Simulation summary

| Formula | Space group | System | Theory | Remark | Result |
|---|---|---|---|---|---|
| WAs2 | No. 12 | - | DFT-LDA | - | electronic density of states near the Fermi level (within about 0.4 eV) 0.408 states/eV per atom |
| Cr2WMoN4 | No. 156 | point defect Sn_Cr (site 2 of 4), 25% Sn doping | HSE06 hybrid DFT | - | electronic density of states near the Fermi level (within about 0.4 eV) 0.244 states/eV per atom; spin polarisation near the Fermi level -19.87 %; total spin moment per cell 7.915 μB; max. atomic spin moment ms 2.527 μB |
| Sr4Fe3IrSi4 | No. 115 | point defect v_Fe^{0} (site 3 of 3), cell size N_atoms = 24 | HSE06 hybrid DFT | - | electronic density of states near the Fermi level (within about 0.4 eV) 0.539 states/eV per atom |
| Ti4Ni7Ge6 | No. 229 | point defect Mn_Ni (6-fold site), 1 of 14 replaced | HSE06 hybrid DFT | - | electronic density of states near the Fermi level (within about 0.4 eV) 0.556 states/eV per atom |
| La2Ru3Ni | R-3m | - | N12 | doubtful: the average over energy may be far from the value at the Fermi level itself, and can even change the other way | electronic density of states near the Fermi level (within about 0.4 eV) 0.953 states/eV per atom |
| Ba8Mg | No. 139 | point defect v_Ba^{0} (next to 13 Ba and 1 Mg), cell size N_atoms = 27 | r2SCAN meta-GGA | - | electronic density of states near the Fermi level (within about 0.4 eV) 1.467 states/eV per atom |
| Ag5InSn | No. 15 | point defect Sn_In^{0}, cell size N_atoms = 28 | HSEsol | - | electronic density of states near the Fermi level (within about 0.4 eV) 0.231 states/eV per atom |
| Y5ScSb6 | No. 12 | point defect Sb_i^{0}, cell size N_atoms = 36 | vdW-DF2 | - | electronic density of states near the Fermi level (within about 0.4 eV) 0.236 states/eV per atom |
| Mo12Ir2PtAl | No. 25 | point defect H_i^{0}, cell size N_atoms = 32 | DFT (PBEsol) | - | electronic density of states near the Fermi level (within about 0.4 eV) 0.834 states/eV per atom |
| Fe5Al2 | No. 166 | - | r2SCAN meta-GGA | - | electronic density of states near the Fermi level (within about 0.4 eV) 0.567 states/eV per atom; spin polarisation near the Fermi level -35.15 %; max. atomic spin moment ms 2.680 μB |
| Fe2B | No. 140 | point defect Ru_Fe, 1 of 16 replaced | DFT (PBEsol) | - | electronic density of states near the Fermi level (within about 0.4 eV) 0.868 states/eV per atom; spin polarisation near the Fermi level -4.62 %; total spin moment per cell 24.6 μB; max. atomic spin moment ms 1.828 μB |
| Sc2InC | No. 166 | point defect Zn_In, 1 of 7 replaced | DFT-LDA | - | electronic density of states near the Fermi level (within about 0.4 eV) 0.588 states/eV per atom |
| YbCu2 | No. 194 | - | SG4 | - | electronic density of states near the Fermi level (within about 0.4 eV) 0.479 states/eV per atom |
| Ta2WPt | No. 40 | - | DFT (PBEsol) | - | electronic density of states near the Fermi level (within about 0.4 eV) 0.982 states/eV per atom; ΔE_mix vs. Pm-3n W3Pt and Pm-3n Ta3Pt -5.233 meV per atom |
| cubic Laves phase PuPt2 | - | point defect v_Pu^{0}, cell size N_atoms = 24 | DFT-LDA | - | electronic density of states near the Fermi level (within about 0.4 eV) 2.307 states/eV per atom; spin polarisation near the Fermi level 75.99 %; total spin moment per cell 35.38 μB; max. atomic spin moment ms 4.881 μB |
| HfZnGa2 | No. 123 | - | WC | - | electronic density of states near the Fermi level (within about 0.4 eV) 0.276 states/eV per atom |
| Ti8AlC4 | I4/m | neutral Ti vacancy (site 1 of 2), 26-atom cell | r2SCAN meta-GGA | - | electronic density of states near the Fermi level (within about 0.4 eV) 0.631 states/eV per atom |
| ZrTiN2 | P3m1 | C substituting for N (site 2 of 6), 5.56% C | DFT-LDA | - | electronic density of states near the Fermi level (within about 0.4 eV) 0.357 states/eV per atom |
| A15 Ta3Sn | - | point defect In_Ta, 1 of 24 replaced | rev-vdW-DF2 | - | electronic density of states near the Fermi level (within about 0.4 eV) 0.800 states/eV per atom |
| Pd5Al3 | No. 55 | - | vdW-DF-cx | - | electronic density of states near the Fermi level (within about 0.4 eV) 0.332 states/eV per atom |
| ScCoAl5 | P4/mmm | neutral Al-on-Sc antisite, 28-atom cell | HSE06 hybrid DFT | - | electronic density of states near the Fermi level (within about 0.4 eV) 0.308 states/eV per atom |
| Nb4MoS10 | No. 160 | point defect v_Nb^{0} (site 4 of 4), cell size N_atoms = 45 | vdW-DF3-opt1 | - | electronic density of states near the Fermi level (within about 0.4 eV) 0.497 states/eV per atom |
| Ga3Bi2SbSe6Te3 | No. 157 | - | r2SCAN+D3(BJ) | - | electronic density of states near the Fermi level (within about 0.4 eV) 0.089 states/eV per atom |
| Ba2Ag4BiAs3 | No. 115 | point defect v_As^{0} (4-fold site), cell size N_atoms = 30 | HSE06 hybrid DFT | - | electronic density of states near the Fermi level (within about 0.4 eV) 0.222 states/eV per atom |
| Cu3Zn | No. 12 | point defect v_Cu^{0} (site 2 of 3), cell size N_atoms = 32 | r2SCAN meta-GGA | - | electronic density of states near the Fermi level (within about 0.4 eV) 0.257 states/eV per atom |
| Ba2Sr3In5Sn | P-6m2 | neutral Sr vacancy (14-fold site), 33-atom cell | r2SCAN+SOC | - | electronic density of states near the Fermi level (within about 0.4 eV) 0.399 states/eV per atom |
| YIn2SnSe4 | No. 10 | point defect Sn_In^{0} (site 1 of 2), cell size N_atoms = 32 | WC | - | electronic density of states near the Fermi level (within about 0.4 eV) 0.276 states/eV per atom |
| La4InTe3 | No. 139 | - | rev-vdW-DF2 | - | electronic density of states near the Fermi level (within about 0.4 eV) 0.441 states/eV per atom |
| Ge3C2 | No. 44 | point defect v_C^{0} (site 2 of 2), cell size N_atoms = 30 | HSE06 hybrid DFT | - | electronic density of states near the Fermi level (within about 0.4 eV) 0.107 states/eV per atom |
| Ca5Ge3 | I4/mcm | Si substituting for Ge (8-fold site), 1 in 12 | r2SCAN meta-GGA | - | electronic density of states near the Fermi level (within about 0.4 eV) 0.474 states/eV per atom |
| Y2PtAg | No. 123 | point defect Y_Pt^{0}, cell size N_atoms = 32 | r2SCAN+SOC | - | electronic density of states near the Fermi level (within about 0.4 eV) 0.653 states/eV per atom |
| Y3Rh3In2 | P63/mcm | neutral In-on-Rh antisite, 32-atom cell | r2SCAN meta-GGA | - | electronic density of states near the Fermi level (within about 0.4 eV) 0.606 states/eV per atom |